First-principles data

Task: estimate the DSH result for orthorhombic Rb3AuSn4 (Pmmn).
Answer: calculated largest gap near E_F 1.214 eV and calculated occupied-unoccupied gap 1.214 eV

Task: estimate the HLE16 result for a neutral Li vacancy in Li2HfBr6 (P-31m) (27-atom cell).
Answer: calculated largest gap near E_F 3.119 eV and calculated occupied-unoccupied gap 0.000 eV

Task: estimate the HSE06 result for the O_i^{0} defect in orthorhombic Ga2AlP2As (Pmm2) (24-atom supercell).
Answer: calculated largest gap near E_F 1.794 eV and calculated occupied-unoccupied gap 1.794 eV

Q: What does PBEsol give for the Au_Be defect in B3 beryllium sulfide (1 in every 16 substituted)?
A: The calculated largest gap near E_F is 2.538 eV and the calculated occupied-unoccupied gap is 0.000 eV.
In the lab, undoped BeS (F-43m) shows a band gap of 5.5 eV.

Task: estimate the PBEsol0 result for the Zr_Ca defect in cubic calcium fluoride (CaF2) (Fm-3m) (1 in every 8 substituted).
Answer: calculated largest gap near E_F 7.421 eV, calculated occupied-unoccupied gap 2.336 eV, total spin magnetic moment of the cell 2 μB and largest local magnetic moment (spin contribution) 1.397 μB
Experimentally, undoped CaF2 (fluorite, Fm-3m) has a band gap of 12.2 eV (low temperature).

Task: estimate the r2SCAN result for the Ga_B defect (4-fold site) in monoclinic potassium octahydrotriborate (KB3H8) (P2_1/m) (1 in every 12 substituted).
Answer: calculated largest gap near E_F 6.254 eV and calculated occupied-unoccupied gap 6.254 eV

Task: estimate the DD-RSH-CAM result for tetragonal ordered Ga0.75Al0.25N (I-42m).
Answer: calculated largest gap near E_F 4.122 eV and calculated occupied-unoccupied gap 4.122 eV
In experiments on Ga0.75Al0.25N (alloy, amorphous), the optical gap is 4.1 eV (film, from transmission cutoff near 300 nm, UV-visible transmission).

Q: What does HSE06 give for the Vac_Te^{0} defect (site 3 of 3) in monoclinic ordered Hg0.6Zn0.4Se0.4Te0.6 (Cm) (30-atom supercell)?
A: The calculated largest gap near E_F is 1.226 eV and the calculated occupied-unoccupied gap is 1.226 eV.